formula, system, theory, remark, peak cross-section of the O K-edge absorption (1st of 2 peaks) [Mb], peak cross-section of the O K-edge absorption (2nd of 2 peaks) [Mb]
amorphous InGaZnO₄ quenched at 3 K/ps, "O atom (neighbours Ga at 1.81 Å (which has 4 O), Ga at 1.82 Å (4 O), Zn at 2.01 Å (5 O)), defect-free, quenched sample 6, 1 eV broadening, energy scale calibrated to ZnO's measured peak", r2SCAN with half a core hole, not checked against measurements; a learned potential made the glass, 1.22, 0.64